Simulation summary

formula & space group & case & functional & remark & atomic volume [Å3/atom] \\
\hline
BiSbS3 & C2 & +2.4% biaxial strain in the (100) plane & CHGNet 0.3.0 (machine-learned potential) & doubtful: it relaxed to a cell whose proportions differ from the given one's by over 8% & 26.6 \\